Calculated properties

Formula, Case, Method, Remark, Result
amorphous In2O3, "O atom (bonded to 3 In; 3.04 Å from the defect) at an O vacancy holding one H (charge +1; as H on metal; the missing O was bonded to 3 In; nearest metals In at 1.9 Å, In at 2.3 Å, In at 2.4 Å, In at 3.4 Å and In at 4.0 Å)", HSE06 on r²SCAN geometries, such values missed their lab check; a learned potential made the glass, C_Q (e²qQ/h) of ¹⁷O 4.85 MHz
amorphous Ga-Zn oxide (Ga:Zn = 1:1), "O atom (bonded to 1 Ga and 3 Zn; 2.98 Å from the defect) at interstitial H (charge -1; as H on metal; nearest metals Zn at 1.6 Å, Ga at 2.6 Å, Zn at 2.6 Å, Zn at 3.0 Å and Ga at 3.1 Å)", LAK on r²SCAN geometries, such values missed their lab check; a learned potential made the glass; usually not the lowest form at this charge, C_Q (e²qQ/h) of ¹⁷O -2.04 MHz
amorphous 2:1:2 indium-gallium-zinc oxide, "O atom (bonded to 2 In and 2 Zn; 3.04 Å from the defect) at an O vacancy (charge +2; the missing O was bonded to 2 In and 1 Zn; nearest metals In at 2.3 Å, In at 2.4 Å, Zn at 2.8 Å, In at 2.8 Å and In at 3.1 Å)", HSE06 on r²SCAN geometries, such values missed their lab check; a learned potential made the glass, C_Q (e²qQ/h) of ¹⁷O 1.28 MHz
non-crystalline Ga-Zn oxide of metal composition Ga:Zn = 1:5, "O atom (bonded to 2 Ga and 1 Zn; 2.76 Å from the defect) at an O vacancy (charge 0; the missing O was bonded to 2 Ga and 1 Zn; nearest metals Ga at 1.4 Å, Ga at 1.6 Å, Zn at 1.7 Å, Zn at 3.3 Å and Zn at 3.4 Å)", LAK on r²SCAN geometries, such values missed their lab check; a learned potential made the glass, C_Q (e²qQ/h) of ¹⁷O 4.71 MHz
non-crystalline In-Ga oxide of metal composition In:Ga = 1:2, "O atom (bonded to 2 In and 2 Ga at 1.91 to 2.28 Å), defect-free, quenched sample 2", r²SCAN with semicore states, such values missed their lab check; a learned potential made the glass, C_Q (e²qQ/h) of ¹⁷O 2.34 MHz
amorphous 3:1:1 indium-gallium-zinc oxide, "O atom (bonded to 1 In and 2 Zn; 3.20 Å from the defect) at interstitial H (charge +1; as a hydroxyl; nearest metals In at 2.6 Å, In at 2.7 Å, In at 2.8 Å, Ga at 2.8 Å and In at 3.0 Å)", DFT (r2SCAN), "such values missed their lab check; a learned potential made the glass; the sign means little, as η is near 1", C_Q (e²qQ/h) of ¹⁷O 4.42 MHz; asymmetry parameter η of the electric field gradient tensor 0.97
amorphous 5:1:3 indium-gallium-zinc oxide, "O atom (bonded to 1 In, 1 Ga and 1 Zn; 2.99 Å from the defect) at an O vacancy (charge 0; the missing O was bonded to 2 In, 1 Ga and 1 Zn; nearest metals Ga at 1.7 Å, Zn at 1.7 Å, In at 2.5 Å, In at 3.0 Å and Ga at 3.5 Å)", DFT (r2SCAN), such values missed their lab check; a learned potential made the glass, C_Q (e²qQ/h) of ¹⁷O 4.86 MHz; asymmetry parameter η of the electric field gradient tensor 0.55
non-crystalline InGaZnO4, "O atom (bonded to 1 In and 2 Ga; 2.27 Å from the defect) at an O vacancy holding one H (charge -1; as H on metal; the missing O was bonded to 3 In and 1 Ga; nearest metals Ga at 2.0 Å, Ga at 2.2 Å, In at 2.3 Å, In at 2.3 Å and In at 2.9 Å)", DFT (r2SCAN), "such values missed their lab check; a learned potential made the glass; metals trap two of the electrons, and in HSE06 such forms are almost never as stable as charge +1; includes a lasting rearrangement of the glass; the sign means little, as η is near 1", C_Q (e²qQ/h) of ¹⁷O 4.14 MHz; asymmetry parameter η of the electric field gradient tensor 1